formula & space group & functional & formation energy [eV per atom] \\
\hline
K$_{2}$CaSnTe$_{4}$ & No. 121 & r²SCAN+rVV10 & -1.1 \\
AuIrS2 & P63/mmc & r2SCAN meta-GGA & -0.4 \\
EuCl$_{4}$ & No. 12 & r²SCAN+rVV10 & -1.8 \\
YSc$_{6}$Hf$_{2}$ & No. 187 & r2SCAN meta-GGA & 0.1 \\